DFT results

We ran r2SCAN on monoclinic Ag1 O4 Se1 in C2/c and found that its density is 5.15 g/cm³ and its cohesive energy is 3.26 eV/atom.
We ran r2SCAN+rVV10 on monoclinic F4 Lu2 O2 Sr1 in P2_1/c and found that its density is 7.28 g/cm³, its energy above competing phases is 13 meV/atom and its cohesive energy is 6.48 eV/atom.
When orthorhombic B4 Ta2 V3 in Immm is calculated with r2SCAN, the density is 9.75 g/cm³, the energy above competing phases is 80 meV/atom, the cohesive energy is 6.86 eV/atom and the states at Fermi level is 0.24 per eV per atom.
We ran PBE on orthorhombic Os3 Si3 Ta1 Ti2 in Ima2 and found that its density is 11.80 g/cm³, its energy above competing phases is 11 meV/atom, its cohesive energy is 7.09 eV/atom and its states at Fermi level is 0.55 per eV per atom.
We ran r2SCAN+rVV10 on monoclinic Cl6 Na1 Nb1 in C2 and found that its density is 2.55 g/cm³, its energy above competing phases is 23 meV/atom and its cohesive energy is 3.68 eV/atom.
When Na3H5O2(SO4)2 in P-1 is calculated with PBE, the density is 1.74 g/cm³, the energy above competing phases is 30 meV/atom and the cohesive energy is 4.04 eV/atom.
When KBaZn2Sb4 in P4mm is calculated with r2SCAN+rVV10, the density is 5.49 g/cm³, the energy above competing phases is 46 meV/atom, the cohesive energy is 2.74 eV/atom and the states at Fermi level is 0.30 per eV per atom.
When Eu(OH)2 in Pnma is calculated with PBE, the density is 5.18 g/cm³, the energy above competing phases is -10 meV/atom, the cohesive energy is 4.32 eV/atom and the states at Fermi level is 0.34 per eV per atom.
When hexagonal Hg3 Rb1 Rh1 in P6_3/mmc is calculated with r2SCAN+rVV10, the density is 10.28 g/cm³, the energy above competing phases is 88 meV/atom, the cohesive energy is 1.88 eV/atom and the states at Fermi level is 0.27 per eV per atom.
We ran r2SCAN+U on orthorhombic F2 Fe1 in Fddd and found that its density is 3.82 g/cm³ and its energy above competing phases is 74 meV/atom. Experimentally, F2 Fe1 (rutile, P42/mnm) has a density of 4.28 g/cm³.
We ran r2SCAN on monoclinic Ag2 F9 K2 in C2/m and found that its density is 3.79 g/cm³, its energy above competing phases is 67 meV/atom and its cohesive energy is 2.91 eV/atom.
When hexagonal La3 Pb3 Y2 in P6_3/mcm is calculated with r2SCAN, the density is 7.63 g/cm³, the energy above competing phases is 11 meV/atom, the cohesive energy is 4.30 eV/atom and the states at Fermi level is 0.57 per eV per atom.
When orthorhombic K1 Mo2 Se4 in Pmm2 is calculated with r2SCAN, the density is 5.32 g/cm³, the energy above competing phases is 67 meV/atom and the cohesive energy is 3.97 eV/atom.
When SnIrS in Pca21 is calculated with r2SCAN+rVV10, the density is 10.23 g/cm³, the cohesive energy is 5.09 eV/atom and the states at Fermi level is 0.48 per eV per atom.
We ran r2SCAN on monoclinic Li1 Mo1 O2 in P2_1/m and found that its density is 6.12 g/cm³, its cohesive energy is 5.31 eV/atom and its states at Fermi level is 0.11 per eV per atom.
We ran r2SCAN on cubic Fe1 Sb3 in Im-3 and found that its density is 7.19 g/cm³, its energy above competing phases is 49 meV/atom, its cohesive energy is 3.03 eV/atom and its states at Fermi level is 0.16 per eV per atom.
We ran r2SCAN on tetragonal P2 V3 W15 in I-4m2 (no spin) and found that its density is 16.12 g/cm³, its cohesive energy is 7.19 eV/atom and its states at Fermi level is 0.45 per eV per atom.
When trigonal Bi2 O6 U1 in P-3m1 is calculated with r2SCAN+rVV10, the density is 10.10 g/cm³, the energy above competing phases is 41 meV/atom and the cohesive energy is 5.36 eV/atom.
We ran r2SCAN+rVV10 on tetragonal F5 Li1 Ti1 in P4/n and found that its density is 2.96 g/cm³ and its cohesive energy is 5.13 eV/atom.
We ran PBE on Y2FeCo3 in P63/mmc and found that its density is 7.22 g/cm³, its cohesive energy is 4.88 eV/atom and its states at Fermi level is 1.32 per eV per atom.
When alpha-LiAlO2 in R-3m is calculated with r2SCAN+D4, the density is 3.46 g/cm³ and the energy above competing phases is -87 meV/atom. As measured, it has a density of 3.401 g/cm³ (α).
We ran r2SCAN on NaRuAs in P4/nmm and found that its density is 5.79 g/cm³, its energy above competing phases is -69 meV/atom, its cohesive energy is 3.91 eV/atom and its states at Fermi level is 0.26 per eV per atom.
When cubic Dy1 Pt6 Rh1 in Fm-3m is calculated with r2SCAN, the density is 18.66 g/cm³, the energy above competing phases is 35 meV/atom and the states at Fermi level is 1.18 per eV per atom.
We ran r2SCAN+rVV10 on monoclinic Dy1 I6 Li2 Na1 in C2 and found that its density is 4.37 g/cm³ and its energy above competing phases is 27 meV/atom.
When rhombohedral Ac2 Cu1 Fe1 O6 in R-3 is calculated with r2SCAN+U, the density is 9.04 g/cm³ and the energy above competing phases is -8 meV/atom.
When tetragonal B2 Be1 Cr2 in P4/mbm is calculated with r2SCAN, the density is 5.42 g/cm³, the energy above competing phases is -9 meV/atom, the cohesive energy is 4.99 eV/atom and the states at Fermi level is 0.31 per eV per atom.
When MgGeO2(OH)2 in Fdd2 is calculated with r2SCAN+rVV10, the density is 4.39 g/cm³, the energy above competing phases is 6 meV/atom and the cohesive energy is 4.65 eV/atom.
We ran PBE on orthorhombic Li2 Se4 Sr1 Ti1 in Fddd and found that its density is 3.80 g/cm³, its energy above competing phases is 46 meV/atom and its cohesive energy is 3.94 eV/atom.
We ran r2SCAN+rVV10 on perovskite KVF3 in Pm-3m and found that its density is 3.52 g/cm³, its energy above competing phases is -19 meV/atom and its cohesive energy is 4.83 eV/atom.
We ran r2SCAN+U on monoclinic F2 Mn1 O1 in C2/c and found that its density is 4.09 g/cm³ and its states at Fermi level is 0.036 per eV per atom.
We ran PBE on rhombohedral ZnIn2S4 in R3m and found that its density is 4.16 g/cm³, its energy above competing phases is 63 meV/atom and its cohesive energy is 3.15 eV/atom. Measurements on ZnIn2S4 (R3m) find a density of 4.42 g/cm³ ((III)a layered polytype).
When cubic N1 Tb1 in Fm-3m is calculated with r2SCAN, the density is 9.59 g/cm³ and the energy above competing phases is -324 meV/atom. Measurements on it find a density of 9.55 g/cm³ (cubic, 298 K).